compound, space group, case, method, remark, result
Sr2N2Cl, C2/c, -, GGA-PBEsol, -, density of states within about 0.4 eV of the Fermi level 0.376 states/eV per atom
Ti2MoBi, P4/mmm, "neutral vacant Bi site, periodic cell with 32 atoms", r²SCAN, -, density of states within about 0.4 eV of the Fermi level 0.659 states/eV per atom
Ge2C, I-4m2, "N substituting for C, 25% N", GGA-PBEsol, -, density of states within about 0.4 eV of the Fermi level 0.195 states/eV per atom
Ni2AgCuAl6, P3m1, "neutral vacant Ni site (site 1 of 2), periodic cell with 40 atoms", HSE06, -, density of states within about 0.4 eV of the Fermi level 0.173 states/eV per atom
Mg2Zn3Ga4, Fmmm, "Cd substituting for Ga, 1 in 16", BEEF-vdW, -, density of states within about 0.4 eV of the Fermi level 0.331 states/eV per atom
Ta4NiAl, P4/mcc, "Ge-for-Al substitution, 1-in-4 replacement", HSE06, -, density of states within about 0.4 eV of the Fermi level 0.480 states/eV per atom
In3GaBi4, P-43m, "Al substituting for Ga, 1 in 4", r2SCAN+SOC, -, density of states within about 0.4 eV of the Fermi level 0.349 states/eV per atom
η-manganese(II) nitride, I4/mmm, "vanadium-for-Mn substitution (5-fold site), 16.7% V substitution", r²SCAN, not the ground state; doubtful, density of states within about 0.4 eV of the Fermi level 0.482 states/eV per atom; spin polarisation near the Fermi level -24.69 %; net spin moment of the cell 16.09 μB; largest spin moment on one atom 3.408 μB